Compound & Space group & System & Theory & Remark & Calculated electronic band gap [eV] \\
\hline
Ga$_2$Se$_5$ & C2/m & - & HSE06+D3(BJ) & - & 1.78 \\
Ba$_2$OS & Pnnm & - & MS-B86bl & - & 2.60 \\
In$_4$PdSr(100) slab & P2$_1$/m & film thickness 8.8 Å & HSE & - & 0.00 \\
SnZr$_2$ & - & (100)-oriented slab, ~8 Å thick, outermost Sn replaced by Ge & GGA-PBEsol & - & 0.00 \\
GaO$_2$Tl(010) slab & Ima2 & film thickness 8.0 Å & HSE & - & 2.81 \\
Al$_3$As$_3$Ga$_3$P$_2$Sb & Cm & - & B1WC & - & 1.83 \\
Co$_2$MoNbTa$_2$ & Fmm2 & - & optPBE-vdW & - & 0.00 \\
Hf$_2$RuSi$_2$(100) slab & P4/mbm & film thickness 12.5 Å & HSE12s & - & 0.00 \\
Ac$_4$BrCl$_3$O$_4$ & I4mm & - & RS-DDH & - & 6.55 \\
Al$_4$CuRu(100) slab & P4/nbm & film thickness 11.9 Å & HSE & - & 0.00 \\
Hf$_5$In$_2$Nb(100) slab & I4/mmm & film thickness 8.7 Å & HSE & - & 0.00 \\
Ca2CuFeO3Se & P4/nmm & (100) surface, 9.5 Å film & HSE & doubtful & 0.39 \\
LaInO3 & Imma & - & AM05 & - & 2.64 \\
Ti4FeNi & P4/mmm & (110) surface, 8.4 Å film & HSE & - & 0.00 \\
As$_2$CoFePd$_2$ & P$\bar{4}$m2 & - & r²SCAN & doubtful & 0.00 \\
Pt$_3$V(001) slab & P2$_1$/m & film thickness 8.9 Å & HSE & - & 0.00 \\
AsFrH & C2/m & - & HSE & - & 0.99 \\
CoSi$_2$Ta$_2$(100) slab & C2/m & film thickness 8.4 Å & HSE & - & 0.00 \\
Ag$_8$Au(100) slab & I4/mmm & film thickness 4.3 Å & r²SCAN & - & 0.00 \\
CsRbS$_4$Sb$_2$ & C2 & - & HSEsol & - & 2.54 \\
Ga$_3$NiSr(100) slab & I4mm & film thickness 10.7 Å & r2SCAN+rVV10 & - & 0.00 \\
Ir$_4$Ru & I4/m & - & GGA-PBEsol & - & 0.00 \\
GaAl2P2Sb & Cm & (010) surface, 8.0 Å film & HSE12s+SOC & - & 1.72 \\
PdSiTi(110) slab & Pnma & film thickness 9.7 Å & r2SCAN+D3(BJ) & - & 0.00 \\
FeNb$_2$NiSn$_2$ & I$\bar{4}$2d & - & DD-r2SCANH & - & 0.67 \\
Mg$_5$Zn & R32 & - & DFT-LDA & - & 0.00 \\
Ag$_4$Pt$_4$Sc$_3$Y & Cm & - & BEEF-vdW & - & 0.00 \\
Al$_4$PtRh$_3$(110) slab & P4/mmm & film thickness 10.4 Å & optB88-vdW & - & 0.00 \\
IrLa$_2$ & P$\bar{3}$m1 & - & rev-vdW-DF2 & - & 0.00 \\
Ba$_2$MnN$_4$ & Fmmm & - & HSE & - & 0.00 \\
fluorite-type neptunium dihydride & - & - & r²SCAN & not the ground state & 0.00 \\
BLa$_2$Pd$_6$(0001) slab & R$\bar{3}$m & film thickness 10.3 Å & HSEsol & - & 0.00 \\